First-principles data

[r2SCAN] In4HgSe3 (space group P2/c): V/N = 25.9 Å3/atom